Simulation summary

With DFT (r2SCAN), we obtain for tetragonal CaRbCl$_3$(100) surface (#127) (11.1 Å thick film) an electron affinity χ of 1.82 eV.
With hybrid DFT (HSE06), we obtain for monoclinic BiLuO$_4$(001) surface (#14) (7.6 Å thick film) an electron affinity χ of 5.54 eV.
Calculations on the (010) surface of Sc2GaAlN4 (C2/m) (4.6 Å film) with DFT (LDA) yield an electron affinity χ of 3.53 eV.
Calculations on the (001) surface of V2TiO5 (Cmcm) (14.6 Å film) with HISS (remark: doubtful: this k-mesh is coarse for a metal) yield an electron affinity χ of 2.60 eV.